Simulation summary

compound; symmetry; case; method; remark; result
K2CdSnCl6; R3; -; evGW0@r2SCAN; -; computed direct band gap 4.892 eV
BiGaMg₂O₆; R3; -; r2SCAN; -; lowest optical-branch frequency at the BZ center (negative for an imaginary mode) 179.0 1/cm
Na2ReF6; P-3m1; -; SevenNet-0+D3(BJ) (machine-learned potential); -; lowest optical-branch frequency at the BZ center (negative for an imaginary mode) -113.3 1/cm
CdAsP; R3m; -; PET-OMAD-S (machine-learned potential); -; lowest optical-branch frequency at the BZ center (negative for an imaginary mode) 59.71 1/cm
ordered Al₀.₅Ga₁.₅Si₂O₇; P1; -; r2SCAN; -; harmonic mean of the directional hole effective masses 3.753 m_e
Sn₂Cu₃Ni₃; Pmmm; -; r2SCAN; -; lowest optical-branch frequency at the BZ center (negative for an imaginary mode) 97.28 1/cm
hexagonal NbB₂; -; +3.6% equibiaxial strain in (10-10), other strain components zero; SG4; -; "D(E) averaged from about 0.2 eV below to about 0.2 eV above EF 0.381 states/eV per atom; average vF 7.529 10⁵ m/s; strain energy per atom 49.35 meV/atom; half-trace of the in-plane stress tensor (compression negative) 22.48 GPa"
InCuAuZr; F-43m; -; HSE06; doubtful: it includes the strain energy of another functional's geometry; enthalpy of formation -0.40 eV/atom
BiZn₂Na₂As; P-4m2; -; SevenNet-l3i5 (machine-learned potential); without LO-TO splitting; maximum zone-center phonon frequency (no LO-TO splitting) 180 1/cm
AuCu₃AgDy; R3m; -; MACE-MPA-0 (machine-learned potential); -; lowest optical-branch frequency at the BZ center (negative for an imaginary mode) 65.41 1/cm
C10H12N2; P21/c; -; r2SCAN+D3(BJ); -; computed VBM–CBM gap 4.26 eV
Ti₂Si₂O₇; C2/m; keeping the Sc₂Si₂O₇ lattice; PBEsol+SOC; -; "D(E) averaged from about 0.4 eV below to about 0.4 eV above EF 0.504 states/eV per atom; maximum spin magnetic moment on a single atom 0.891 μ_B; largest orbital moment magnitude on any atom 0.028 μ_B"